DFT results

r2SCAN run on amorphous phase of In-Ga-Zn-O with 4:1:1 cation stoichiometry, Ga atom (bonded to 4 O at 1.83 to 1.88 Å), defect-free, quenched sample 7 (remark: such values missed their lab check; a learned potential made the glass) finished: ⁷¹Ga NMR quadrupolar coupling parameter C_Q = 11.5 MHz, ηQ = 0.29
B3LYP-D4/C-PCM run on the aqueous cleavage of the Si-H bond of Si(SiH3)3-H (a cluster model of silicon) by OH⁻, 2 further explicit waters, etchant at 1 mol/L, associative path (remark: this method missed its lab check) finished: G(top) − G(bottom) at 25 °C for the two points that set the ωB97M-V barrier = 82.8 kJ mol⁻¹
r2SCAN run on IrO2 in #136, B_i defect, most stable site, B next to 4 O finished: shortest B-O interatomic distance = 1.50 Å, separation of the boron atom from the closest ideal B-neighboring oxygen lattice site = 1.82 Å
r²SCAN+rVV10 run on Ge(111), with one H on each top Ge atom, etch step (*Ge)2GeCl2 + HCl(g) → (*Ge)GeCl3 + *GeH (HCl breaking the Ge-Ge back bond; once the site has reacted with 1 HCl), 1.25 nm² cell finished: barrier ZPE correction (referenced to the adsorbed initial state) = -0.11 eV, ΔZPE (separated reactants → TS) = -0.07 eV, change in zero-point energy upon adsorption, before reaction = 0.04 eV, ZPE(product) − ZPE(separated reactants) = 0.04 eV
PBEsol run on Nb diffusion along the Σ17 (530)[001] symmetric tilt grain boundary in bcc Mo (remark: the same calculation in r2SCAN missed its lab check; may depend on the cell's width) finished: Em(Nb_i) along [3-50], interstitial or interstitialcy = 2.01 eV
HISS run on zincblende GaP in #216, Pt_Ga defect, net spin 1 μB at charge -2 and 0 μB at charge -3 (remark: such values missed their lab check) finished: free-to-bound emission linewidth at 0 K (hole capture in charge state -3) = 0.15 eV
DD-PBE0 on HSE06 geometries run on cubic O3Y2, N_O–F_O center, charge +1, spin 1/2, about C1 symmetry, nucleus: O with 4 Y at 2.26 to 2.35 Å, 3.02 Å from the atom with the most spin finished: a_iso(¹⁷O) = -9.84 MHz, ¹⁷O anisotropic HFCC A_aniso (A∥ = A_iso + 2A_aniso) = -5.15 MHz, nuclear quadrupole coupling constant of ¹⁷O = 0.68 MHz, atomic spin population (Voronoi partitioning) = 0.030 electrons
r²SCAN with half a core hole run on amorphous ternary oxide containing gallium and zinc in a mole ratio of 2 to 1, O atom (neighbours Ga at 1.81 Å (which has 4 O), Zn at 1.84 Å (4 O), Zn at 1.95 Å (4 O)), defect-free, quenched sample 5, 1 eV broadening, energy scale calibrated to ZnO's measured peak (remark: not checked against measurements; a learned potential made the glass) finished: O K-edge σ_abs at peak 1 of 3 = 1.30 Mb, O K-edge absorption cross section at the 2nd of 3 peaks = 0.61 Mb, σ_abs at the 3rd of 3 O K-edge peaks = 0.52 Mb
r²SCAN+rVV10 run on Ta(NtBu)(NEt2)3 adsorbed on bare Al(111), coverage 0.69 per nm², intact (remark: partly dissociated, with a bond stretched by over 18%) finished: ΔΦ = -1.15 eV
HSE06 run on monoclinic HfO2, Y_Hf–Ti_Hf center, in its lowest form at each charge (remark: the pair may not be bound; not checked against measurements) finished: V_rel (q = -2, EF = VBM) = 6.2 Å^3, defect relaxation volume in charge state -2 at EF = E_CBM = 6.1 Å^3
r²SCAN+rVV10 run on bare Ir(111) surface, band of the C-C stretch of CH bonded to two C and Ir (mixed with the C-C stretch of C bonded to three C; one mode per cell) at the reacting site after the step Pt(MeCp)Me3 → Pt(MeCp)Me2* + Me*, 1.0 nm² cell (remark: other bonds also changed, which the equation doesn't show; the product may have lower forms) finished: average length of the stretching bonds = 1.442 Å, Cartesian interatomic force constant along the bond = 22.1 eV/Å², relative weight of the specified vibration in the band = 32 %
r²SCAN+rVV10 run on ZrO2(-111) (monoclinic, hydroxylated, bridging OH at 4.5 nm⁻²), C atom (in C6H16HfN2; bonded to 3 H and N; one of 2 alike) of the adsorbed product of the step O-H* + O-Hf(NEtMe)3* → (O)2Hf(NEtMe)2* + HNEtMe (earlier: Hf(NEtMe)4 binds at O-H and loses NEtMe as HNEtMe), coverage 0.75 per nm² (remark: the product may have lower forms) finished: d_min(C–H) = 1.09 Å, longest C-H bond distance = 1.10 Å, internuclear distance of the carbon-nitrogen bond = 1.46 Å, height relative to the topmost heavy atom of the surface before adsorption = 2.5 Å
r²SCAN with a full core hole run on amorphous ternary oxide containing indium and zinc in a mole ratio of 1 to 1, O atom (of a hydroxyl; neighbours Zn at 1.90 Å (which has 4 O), Zn at 2.03 Å (4 O), In at 2.35 Å (5 O); H at 1.002 Å; 1.0 Å from the defect) at interstitial H (charge +1; as a hydroxyl; nearest metals Zn at 2.5 Å, Zn at 2.5 Å, In at 2.7 Å, In at 3.0 Å and In at 3.0 Å) (remark: such values missed their lab check; a learned potential made the glass) finished: E_onset(with defect) − E_onset(without defect) for the same atom's O K-edge absorption = 2.27 eV, O K-edge absorption centroid shift relative to the same atom without the defect = 1.04 eV
RPBE//r²SCAN+rVV10 run on rearranged OH-terminated amorphous SiO2 after adsorption of 5.5 HF/nm², 1.45 nm² cell (remark: a rebuilt layer, which a real surface needn't reach; one patch of a glass that a learned potential made) finished: modification-induced vacuum level shift, measured against the potential deep inside the slab = 0.62 eV
PBEsol run on clean β-Ga2O3(010) slab, band of the Mo-O stretch of O bonded to Mo (one mode per cell) at the reacting site after the step MoO2Cl2 → MoO2Cl* + Cl*, 1.4 nm² cell (remark: not checked against measurements; other bonds also changed, which the equation doesn't show; the product may have lower forms; rough, from few k-points) finished: in-plane IR intensity per cell (x + y) = 25 km/mol
r2SCAN run on amorphous ternary oxide containing indium and zinc in a mole ratio of 1 to 3, O atom (bonded to 1 In and 3 Zn; 3.37 Å from the defect) at an O vacancy holding one H (charge +1; as H on metal; the missing O was bonded to 1 In and 3 Zn; nearest metals Zn at 1.8 Å, Zn at 2.0 Å, In at 2.4 Å, Zn at 2.5 Å and Zn at 3.0 Å) (remark: such values missed their lab check; a learned potential made the glass) finished: ¹⁷O QCC (C_Q) = 1.71 MHz, ηQ = 0.84
r²SCAN+rVV10 run on La2Si2O7 in non-crystalline form, reaction La-O + HCl → La-Cl + H-O of one molecule with one La-O bond, at one 2.64 Å bond picked as typical, with the attacked La bonded to 8 O, and the leaving O to 1 Si and 3 La at angles of 94°, 98° and 113° to the bond (remark: a learned potential made the glass; other bonds change too; the molecule falls apart with no barrier; the attacked bond doesn't fully break) finished: ZPVE contribution to the reaction energy ΔEr (w.r.t. the gas-phase reactant and guest-free glass) = 0.13 eV
LAK on r²SCAN geometries run on amorphous phase of In-Ga-Zn-O with 10:1:1 cation stoichiometry, O atom (bonded to 3 In and 1 Ga; 2.75 Å from the defect) at an O vacancy with one H 2.5 Å away (charge -1; as H on metal; the missing O was bonded to 3 In and 1 Ga; the metals nearest to the vacant site are Ga at 1.6 Å, In at 2.1 Å, In at 2.2 Å, In at 2.4 Å and In at 3.6 Å) (remark: such values missed their lab check; a learned potential made the glass; the structure isn't a minimum in HSE06; metals trap two of the electrons, and in HSE06 such forms are almost never as stable as charge +1) finished: ¹⁷O QCC (C_Q) = 2.57 MHz
rev-vdW-DF2 run on CH3CHCH* → CH2CHCH* + H* on η2-CuAl(001) (Al/Cu-terminated, axis convention b < c < a) finished: dTS(C-H), breaking bond = 1.66 Å, imaginary frequency of the transition state (magnitude, rigid slab) = 868 1/cm, net QTAIM charge on the adsorbate in the transition state = -1.38 e, zero-point energy correction to the forward activation energy = -0.18 eV
HSE06 ΔSCF on r²SCAN+rVV10 geometries run on hydroxylated anatase TiO2(001) surface (4.7 terminal OH/nm²), C atom (in C6H16N2Ti; bonded to 2 H, N and C; one of 2 alike) of the adsorbed product of the step O-H* + O-Ti(NEtMe)3* → (O)2Ti(NEtMe)2* + HNEtMe (earlier: Ti(NEtMe)4 binds at O-H and loses NEtMe as HNEtMe), coverage 0.78 per nm² (remark: not checked against measurements; the real surface's full reconstruction is left out; the product may have lower forms) finished: core-level C 1s binding-energy shift (relative to C bonded to 2 H, N and C in gaseous Ti(NEtMe)4) = 0.23 eV
r²SCAN with HSE06 band edges + a polaron self-interaction correction run on alpha-quartz GeO2 in P3121, Sc on Ge's site (remark: less sure for a partly filled d or f shell; the host's gap may be too narrow; this method missed its lab check) finished: E(0/-1) - E_VBM = 2.27 eV, E_CBM - E(0/-1) = 3.22 eV
PBE0-D4//rev-vdW-DF2 run on solid Fe(C7H5Cl2)(C5H5) (C7H5Cl2 has SMILES ClC(Cl)=C[c-]1cccc1), molecular crystal, space group P21/c, 4 formula units per primitive cell (remark: the same calculation in rev-vdW-DF2 missed its lab check on differences between like compounds) finished: vibrationless sublimation energy Δ_subE at 0 K = 96.7 kJ mol⁻¹, enthalpy of sublimation at 298 K = 91.5 kJ mol⁻¹, static sublimation energy (D4 dispersion term only) = 104.0 kJ mol⁻¹
r²SCAN on r²SCAN+rVV10 geometries run on bare 4H-SiC(11-20), surface Si atom (bonded to 3 C, and to Cl of the adsorbate; 0.2 Å below the adsorbate-free surface's top heavy atom; one of 2 alike) beside reacted SiCl4 (split into Cl3Si (on C and Si) and Cl (on Si)), coverage 0.93 per nm² (remark: other products may be lower) finished: Bader effective charge of silicon in the ground state = 2.74 e, Q_Bader of Si (final state, incl. core-hole charge) = 1.95 e, range of initial-state Si 2p3/2 core-level shifts among like atoms (max − min) = 0.22 eV
RPBE//rev-vdW-DF2 run on the reaction Ni(CO)4* → Ni(CO)3* + CO* on Ni-terminated δ-Ni2Si(100) (axes b < a < c) precovered with 4.8 I per nm², 1.05 nm² cell (remark: the layer rearranges into a higher form than its reference, and a lower one may exist; it may split as it lands; the saddle has no imaginary mode on a rigid slab; the reactant is unbound in this method, so this means little) finished: reaction barrier measured from the adsorbed reactant = 0.02 eV
rev-vdW-DF2 run on bare GaN(10-10), ordered monolayer of the amine C8H19N (R-NH2 → RNH2*, R = octyl), 4.06 molecules per nm², 2 per cell (remark: this kind of calculation missed its lab check; such changes were mostly too negative; protons moved, so the layer isn't quite the equation's product) finished: work function change upon coating (vacuum level shift, no band bending) = -1.58 eV
r2SCAN run on rhombohedral LaAlO3 in R-3c, Bi on Al's site, in its lowest form at each charge (remark: rough, as the host's stress is far from linear; not checked against measurements) finished: lowest principal elastic dipole moment at charge 0 (positive sign: defect expands the lattice) = 27.8 eV, intermediate eigenvalue of the elastic dipole tensor in charge state 0 (positive for lattice expansion) = 44.7 eV, largest eigenvalue of the defect force-dipole tensor at charge 0 (positive when the defect expands the lattice) = 44.7 eV
HSE06 run on paraguanajuatite (Bi2Se3), N_Se defect, on the 6c site with 3 Bi neighbours at a mean 2.85 Å (remark: a charge may not be stable; a further charge may be stable; this method missed its lab check) finished: maximum stable charge state = 5 e, lowest stable charge state = -1 e
harmonic transition-state theory on RPBE//rev-vdW-DF2 run on the reaction Rh(CH2CHCH2)3* → Rh(CH2CHCH2)2* + CH2CHCH2* on Rh(211) precovered with 2.2 CH2CHCH2 per nm², 1.78 nm² cell (remark: no saddle, as the path falls straight to the products; may be too fast, as any rise to the separated fragments isn't counted; the reactant is unbound in this method, so this means little) finished: log₁₀ of the forward rate constant kf (s⁻¹) at 200 °C = 10.8, log₁₀ of the forward rate constant kf (s⁻¹) at 300 °C = 11.2, log₁₀ of the forward rate constant kf (s⁻¹) at 400 °C = 11.4
PBEsol on r²SCAN geometries run on CoSi2 in #225, Hf_Co defect (remark: not checked against measurements) finished: heat of solution of hafnium (references: bulk Hf and bulk Co) = 3.20 eV
HSE06 ΔSCF on r²SCAN geometries run on bixbyite In2O3 in Ia-3, Mo on In's site next to N on O's site, charge +2, on the In site with 6 O at 2.13 to 2.23 Å, atom: N with 1 Mo at 1.75 Å and 3 In at 2.36 to 2.45 Å, part of the defect (remark: such values missed their lab check) finished: N 1s binding energy minus that of nitrogen substituting for oxygen in charge state -1 = 2.79 eV
HISS run on an O vacancy with added Cl near the interface of Al2SiO5 on GaN(0001), 0.8 Å into the amorphous Al2SiO5 from interface 1, the Ga face, (0001), of GaN against Al2SiO5 (remark: one site in one model; a lower structure may be missing; not checked against measurements) finished: energy change upon passivation, with atoms supplied by or released as Cl2 molecules and the Fermi energy at the center of the GaN bandgap (negative when exothermic) = -1.59 eV, passivation reaction energy (negative if exothermic) from HCl, releasing 1/2 H2, Fermi level at mid-gap of GaN = -0.57 eV
DD-PBE0 on HSE06 geometries run on zinc-blende SiGe in F-43m, Ag on Si's site, an ordered alloy, charge -1, spin 1, about C3v symmetry, nucleus: Ge with 3 Si at 2.36 to 2.37 Å and 1 Ag at 2.44 Å, 2.44 Å from the atom with the most spin (remark: the ground state is unsure) finished: atomic spin population (Voronoi partitioning) = 0.014 electrons